Simulation summary

Crystal & Space group & Case & Method & Remark & Result \\
\hline
Sr$_2$Mg$_4$Pt$_2$SnPb & Amm2, #38 & - & optB88-vdW & - & formation enthalpy -0.6 eV atom⁻¹ \\
Sr$_4$PbS$_5$ & I4/m, #87 & - & DFT-PBEsol & - & wavenumber of the lowest-lying optical phonon at the Brillouin zone centre (negative if imaginary) 51.93 cm^-1; orientationally averaged electronic relative permittivity ε$_r$,∞ 6.112; polarization-averaged long-wavelength refractive index 2.472; birefringence (n$_e$ − n$_o$) 0.233 \\
HfZr$_2$Ag & P4/mmm, #123 & - & r2SCAN+D3(BJ) & - & DOS within ~0.2 eV of E$_F$ 0.765 states/eV per atom; average v$_F$ 2.948 10⁵ m/s \\
WSi & P213 & - & DFT-r2SCAN & - & formation enthalpy -0.2 eV atom⁻¹ \\
Ba$_2$Au$_2$Sn & Immm, #71 & -1.5% biaxial strain in the (100) plane & MACE-MPA-0 (machine-learned potential) & without LO-TO splitting & highest optical phonon frequency at Γ 91 cm^-1 \\
CuAgIn$_2$Se$_2$Te$_2$ & P1, #1 & +2.25% shear strain between [010] and [100] & DFT-HSE06 & - & computed direct gap E$_g$,dir 0.895 eV; energy relative to the unstrained structure 1.184 meV/atom; shear stress 0.576 GPa \\
WPtAg & P4/nmm, #129 & - & HSEsol & - & DOS within ~0.2 eV of E$_F$ 0.324 states/eV per atom; G$_{VRH}$ 78.06 GPa; Young's modulus E in the Hill approximation 208.8 GPa; c$_{11}$ 426.5 GPa; c$_{12}$ 114.5 GPa; c$_{13}$ 143.4 GPa \\
Zr$_3$Ir$_2$NiZnAl$_2$ & Amm2, #38 & on the lattice of Ti3Ir2NiZnAl2 & DFT-HSE06 & - & computed energy band gap 0.0 eV \\
Nb$_2$Ta$_2$CN$_3$ & P3m1, #156 & on the lattice of Nb2Mo2CN3 & PBEsol+DMFT & - & computed energy band gap 0.0 eV \\
In$_2$Al$_5$As$_6$Sb & R3m, #160 & -2.25% biaxial strain in the (0001) plane & DFT-PBEsol & - & wavenumber of the lowest-lying optical phonon at the Brillouin zone centre (negative if imaginary) 23.25 cm^-1 \\
Mn$_2$FeSn & F$\bar{4}$3m, #216 & - & DFT-HSE06 & - & formation enthalpy 0.2 eV atom⁻¹ \\
ordered Hg$_{0.5}$Zn$_{0.5}$Te & P3m1, #156 & - & DFT-HSE06 & - & computed energy band gap 0.7 eV \\
Mo$_3$SSe$_4$Te & Cm, #8 & - & rVV10 & - & bulk modulus K 47 GPa \\
CuZn$_2$AlS$_4$ & I$\bar{4}$, #82 & - & r2SCAN+D4 & - & CBM effective mass 0.22 m_e \\
A15 V$_3$Au & - & -0.8% biaxial strain in the (110) plane & DFT-r2SCAN & - & mass density 10.32 g/cm³; mean NN distance 2.478 Å; minimum first-shell distance around V 2.401 Å; maximum first-shell bond length around vanadium 2.988 Å; strain component in the direction normal to (110) 0.844 % \\
CaMgAsCl & R$\bar{3}$m, #166 & at 6 GPa & HSE06+D3 & - & computed energy band gap 2.6 eV \\
LaPtP & I41md & - & DFT-PBEsol & - & c$_{33}$ 223.0 GPa; c$_{44}$ 46.63 GPa; isotropically averaged Drude plasma energy 2.567 eV; ω$_p$ (basal plane) 2.894 eV; ħω_p,c 1.738 eV; (ρλ)_avg over directions 27.72 10⁻¹⁶ Ω m² \\
HgSnN$_2$ & I$\bar{4}$2d, #122 & - & DFT-PBEsol & - & V/N 16 Å3/atom \\
Cs$_3$KLi$_2$P$_2$ & Pm, #6 & - & DFT-r2SCAN & - & V/N 34 Å3/atom \\
NaLa$_2$NbO$_6$ & R3, #146 & - & DFT-r2SCAN & - & a-axis lattice constant 5.851 Å; c-axis length 14.26 Å; mass density 5.772 g/cm³; mean NN distance 2.097 Å; average distance from La to its 6 nearest neighbors 2.476 Å \\
BaSWO6 & P3 & - & DFT-PBEsol & - & wavenumber of the lowest-lying optical phonon at the Brillouin zone centre (negative if imaginary) 62.53 cm^-1; orientationally averaged electronic relative permittivity ε$_r$,∞ 3.523; polarization-averaged long-wavelength refractive index 1.877; birefringence (n$_e$ − n$_o$) -0.256 \\
Sc$_2$MgO$_4$ & R3m, #160 & - & ωB97X & - & computed direct gap E$_g$,dir 10.31 eV \\
Ba$_2$AgCu & R3m, #160 & -3% biaxial strain in the (11-20) plane & r2SCAN+rVV10+SOC & - & DOS within ~0.2 eV of E$_F$ 0.683 states/eV per atom; average v$_F$ 3.657 10⁵ m/s; energy relative to the unstrained structure 7.019 meV/atom; average in-plane normal stress (+ tensile, − compressive) -1.011 GPa \\
Sc$_3$AsS$_2$ & Immm, #71 & - & DFT-r2SCAN & without LO-TO splitting & highest optical phonon frequency at Γ 302 cm^-1 \\
MgLaCu$_2$ & Fm$\bar{3}$m, #225 & +2.4% biaxial strain in the (111) plane & r2SCAN+SOC & - & V/N 21 Å3/atom \\
CdIn$_2$PbO$_6$ & R3, #146 & - & HLE17 & - & computed direct gap E$_g$,dir 1.011 eV \\
KRhSe$_2$ & R$\bar{3}$m, #166 & - & revTPSS & - & V/N 23 Å3/atom \\
YTi$_2$Ir$_2$ & Fmmm, #69 & - & optB88-vdW & - & V/N 19 Å3/atom \\
BeZn4SSe4 & R3m & on the lattice of BeCd4SSe4 & DFT-PBEsol & doubtful & static ε$_r$ 14 \\
ordered AlP$_{0.5}$As$_{0.5}$ & P$\bar{4}$m2, #115 & -1% biaxial strain in the (110) plane & DFT-r2SCAN & - & V/N 21 Å3/atom \\
LaAgMgGa$_4$ & P4/mmm, #123 & - & HSE12s & - & DOS within ~0.2 eV of E$_F$ 0.377 states/eV per atom; G$_{VRH}$ 37.59 GPa; Young's modulus E in the Hill approximation 93.45 GPa; c$_{11}$ 103.8 GPa; c$_{12}$ 25.91 GPa; c$_{13}$ 37.70 GPa \\
Rb$_2$CrBr$_4$ & I4/mmm, #139 & - & r2SCAN+rVV10 & - & V/N 33 Å3/atom \\